DFT results

At the DFT-r2SCAN level, Th3Pt4 in R-3 shows an avg. Bader charge (Th) of 1.88 e and an avg. Bader charge (Pt) of -1.41 e.

According to r2SCAN+rVV10, C12H9Cl2N3O4 in P-1 has an avg. Bader charge (C) of 0.54 e, an avg. Bader charge (H) of 0.32 e, an avg. Bader charge (O) of -1.25 e, an avg. Bader charge (N) of -1.32 e and an avg. Bader charge (Cl) of -0.21 e.

According to DFT-r2SCAN, tetragonal CuVGe<sub>2</sub> in P4/nmm, No. 129 has an avg. Bader charge (V) of 0.99 e, an avg. Bader charge (Cu) of -0.10 e and an avg. Bader charge (Ge) of -0.44 e.

At the DFT-r2SCAN level, monoclinic ordered K<sub>0.2</sub>Na<sub>0.8</sub>H in C2/m, No. 12 shows an avg. Bader charge (K) of 0.75 e, an avg. Bader charge (Na) of 0.83 e and an avg. Bader charge (H) of -0.82 e.

At the DFT-r2SCAN level, monoclinic InPd<sub>4</sub> in C2/m, No. 12 shows an avg. Bader charge (Pd) of -0.21 e and an avg. Bader charge (In) of 0.83 e.

At the DFT-r2SCAN level, La2Ni3CuSn4 in P-4m2 shows an avg. Bader charge (La) of 1.53 e, an avg. Bader charge (Ni) of -0.62 e, an avg. Bader charge (Cu) of -0.37 e and an avg. Bader charge (Sn) of -0.20 e.

According to DFT-r2SCAN, Sc6GaAs2Se3 in C2/m has an avg. Bader charge (Sc) of 1.62 e, an avg. Bader charge (Ga) of -1.81 e, an avg. Bader charge (As) of -1.79 e and an avg. Bader charge (Se) of -1.44 e.

At the DFT-r2SCAN level, orthorhombic Sc<sub>2</sub>Y in Cmcm, No. 63 shows an avg. Bader charge (Sc) of -0.03 e.